First-principles data

* bond scission of adsorbed SiIN(CH3)2 that gives N(CH3)2* and SiI* on Si-terminated WSi2(112) with the tetragonal crystal structure: RPBE//rev-vdW-DF2 (remark: not checked against measurements) ΔEr (each adsorbed species calculated separately) -0.38 eV
* gaseous GaH2(NHMe), name: dihydrido(methylamido)gallium: ωB97X-D3(BJ) vibrational zero-point energy 1.855 eV
* rutile stannic oxide, Si(Sn) center, charge +1, spin 1/2, about C2v symmetry, nucleus: Sn with 6 O at 2.06 to 2.09 Å, 4.87 Å from the atom with the most spin, mean of 4 alike: DD-PBE0 on HSE06 geometries N↑ − N↓ in the atom's Voronoi cell 0.000 electrons
* monoclinic hafnia (No. 14), Si(Hf)-N(i) pair, charge 0, spin 1/2, about C1 symmetry, nucleus: O with 1 Si at 1.68 Å and 2 Hf at 2.14 to 2.20 Å, 2.68 Å from the atom with the most spin: DD-PBE0 on HSE06 geometries (remark: this charge is never the stable one) isotropic hyperfine parameter a for ¹⁷O -4.21 MHz, A_dip(¹⁷O) (A∥ = A_iso + 2A_dip) -2.37 MHz, ¹⁷O nuclear quadrupole coupling e²Qq/h -3.71 MHz, N↑ − N↓ in the atom's Voronoi cell 0.013 electrons
* gas-phase ligand exchange Rh(C2H4)2Cp + AlCl3 → Rh(C2H4)2Cl + AlCpCl2: PBE0-D3(BJ)//ωB97X-D3(BJ) (remark: not checked against measurements) ΔH_rxn at 298 K 132.1 kJ/mol
* amorphous Ga-Zn-O with Ga:Zn = 1:5, Zn atom (with a share of the trapped electrons; neighbours O at 1.89, 2.00 and 2.20 Å; nearest metal Ga at 2.35 Å; 4.73 Å from the defect) at interstitial H (charge -1; as a hydroxyl; nearest metals Zn at 2.4 Å, Zn at 2.4 Å, Zn at 2.4 Å, Ga at 2.9 Å and Zn at 2.9 Å): DFT (r2SCAN) (remark: such values missed their lab check; a learned potential made the glass; metals trap two of the electrons, and in HSE06 such forms are almost never as stable as charge +1) zinc-67 quadrupolar coupling C_Q -27.3 MHz, η (EFG) 0.73
* amorphous In-Ga-O with In:Ga = 1:1, O atom (bonded to 1 In and 2 Ga; 3.95 Å from the defect) at interstitial H (charge +1; as a hydroxyl; nearest metals Ga at 2.4 Å, In at 2.7 Å, In at 2.8 Å, Ga at 3.1 Å and Ga at 3.3 Å): HSE06 on r²SCAN geometries (remark: such values missed their lab check; a learned potential made the glass) C_Q(¹⁷O) 4.11 MHz
* a-SiO2 slab with 4.1 surface OH per nm², reaction O-H* + HfCp(NMe2)3 → O-Hf(C5H5)(NMe2)2* + HNMe2 (HfCp(NMe2)3 = (cyclopentadienyl)tris(dimethylamido)hafnium) at a full inhibitor layer of methanesulfonic acid (bound by MeSO3H + OH* → CH3SO3* + H2O; 3.4 per nm²), less one molecule per cell,, supercell area of 1.45 nm²: ωB97M-V//r²SCAN+rVV10 (remark: not checked against measurements; an unconfirmed saddle; one patch of a glass that a learned potential made; the slab has a lower form) ΔE‡ relative to the separated reactants -0.57 eV, activation energy from the adsorbed state 0.24 eV, ΔE‡ shift of the TS level by the inhibitor (inhibited − uninhibited, best site on each) 1.14 eV
* one F atom replacing one O atom in a-InGaZnO4 cooled at a rate of 270 K ps⁻¹, parent site O, CN = 3: Ga (1.82 Å), In (2.13 Å), In (2.18 Å): HISS (remark: a learned potential made the glass; not checked against measurements; one site in one model) transition level ε(+/-) measured down from the CBM -0.26 eV
* CuAl(111) slab (No. 12), outer planes as cut: Cu/Al/Al/Cu2 at depths of 0.0/0.7/0.8/1.1 Å, axes: 12.1 × 4.1 × 6.9 Å: optB88-vdW//rev-vdW-DF2 (remark: not checked against measurements) surface energy σ 1.5 J/m^2
* polar o-ZrO2 with 6.25% of the cations replaced by Sn, fully relaxed, single Zr30Sn2O64 SQS: DFT (PBEsol) εr^S (static, mean) 26.2, static dielectric tensor component ε11 at fixed strain, with 1 along the long axis a 22.1, static relative permittivity εr along the b axis at constant strain 28.4, static dielectric constant along the polar c axis at fixed strain 28.3
* Si (Fd-3m) with As on 0.463% of the Si sites (2.3×10²⁰ cm⁻³), periodic array of neutral dopants, at the undoped r2SCAN lattice, no spin-orbit coupling: DFT (r2SCAN) (remark: not checked against measurements) ΔE_VBM (doped minus undoped, host cores aligned) -0.015 eV, VBM spectral weight 99 %, As-projected weight of the valence-band edge 0.4 %, CBM energy of the doped crystal relative to the pristine CBM, after alignment at the host cores -0.025 eV, remaining spectral weight at the bottom of the conduction band 98 %, arsenic character of the conduction band edge 1.4 %
* otherwise hydrogen-covered silicon (001)-(2×1) surface, reaction PH3(g) → PH2* + H* (dissociative adsorption) at the two atoms of one dimer (bare Ge and bare Ge), surface supercell of 2.36 nm²: r²SCAN+rVV10 (remark: not checked against measurements) energy of adsorption before reaction, with negative values for bound states -0.98 eV, E_rxn (product vs. separated reactants) -1.84 eV
* Al(CH3)2ClF* + TiF3* -> Ti(CH3)F3* + Al(CH3)ClF* on γ-TiAl(110) with Al termination: optB88-vdW//rev-vdW-DF2 (remark: the same calculation in rev-vdW-DF2 missed its lab check; the saddle is only one stage's, and another may be higher; the barrier may be too low, as DFT didn't follow the whole path; DFT didn't follow the whole path) activation energy Ea (reference: reactants adsorbed separately) 0.62 eV
* nitrogen incorporated in place of oxygen in an amorphous In-Zn-O network (In-to-Zn ratio of 1 to 5), O site originally coordinated by three Zn at 1.90, 1.91 and 1.92 Å and one In at 2.30 Å: DFT (r2SCAN) (remark: a learned potential made the glass; not checked against measurements, and a related check on crystals missed; a single hole may be bound too weakly; one site in one model; may include the glass's own relaxation; the holes would rather be in the valence band) transition level ε(+/0) measured down from the CBM 1.00 eV, transition level ε(+/0) measured from the VBM -0.09 eV
* non-crystalline In–Ga–Zn oxide with [In]:[Ga]:[Zn] = 1:4:1, O atom (bonded to 3 Ga; 2.88 Å from the defect) at an O vacancy holding two H (charge +2; as one H on metal and a hydroxyl; the missing O was bonded to 1 In and 2 Ga; nearest metals Ga at 1.6 Å, Ga at 2.0 Å, In at 2.6 Å, Ga at 3.2 Å and Ga at 3.3 Å): DFT (r2SCAN) (remark: not checked against measurements; a learned potential made the glass; without the cell's charged background, about 0.2 eV higher per unit of positive charge; with the core hole its sign may differ) initial-state O 1s core-level binding energy shift relative to the O average in the defect-free film -0.48 eV, ΔEB(O 1s, initial state) with respect to the same site in the defect-free cell 0.28 eV